DFT results

Q: What does ωB97X-D3(BJ) give for gaseous GaBr3(CO)⁺ (doublet, cation of: tribromo(carbonyl)gallium)?
A: The min. Ga-Br distance (centre to ligand) is 2.206 Å, the longest center-to-ligand Ga–Br distance is 2.336 Å, the R_Ga–C is 2.211 Å, the minimum Br-Ga-Br angle is 77 °, the widest Br–Ga–Br angle is 133 ° and the minimum Br-Ga-C angle is 101 °.